Computed values

r²SCAN ΔSCF on r²SCAN+rVV10 geometries predicts that a surface Ta atom (bonded to 5 N, and to N of the adsorbate; 0.6 Å below the adsorbate-free surface's top heavy atom; one of 3 alike) beside reacted Sn(NMe2)4 (split into C6H18N3Sn (on Ta) and C2H6N (on Ta)) on clean, distorted cubic TaN(100) surface (coverage = 0.65/nm2) (remark: its lab check passed, but had no case like this; the thin slab distorts; the surface is metastable, as it has a lower form; the slab is probably too thin, so it may be 0.4 eV off; other products may be lower) has a Ta 4f7/2 CLS relative to the substrate component of 0.00 eV, an initial-state contribution to the substrate-referenced tantalum 4f7/2 binding-energy shift of -0.06 eV and a final-state term of ΔE_B(Ta 4f7/2) relative to the substrate peak of 0.06 eV.